N3Sc2Y (Cmcm), Si atom occupying a N lattice site (next to 2 Sc and 3 Y), 1 in 18 / PBEsol / ΔE_sub: 6.14 eV
BaCa2MgO8SiSn (P3) / PBEsol / E_form: -2.70 eV per atom